[DFT (r2SCAN)] 3C-SiC (F-43m): ΔE_f = -0.30 eV per atom [measured: formation enthalpy = -65.3 kJ/mol (cubic, beta, 298.15 K)]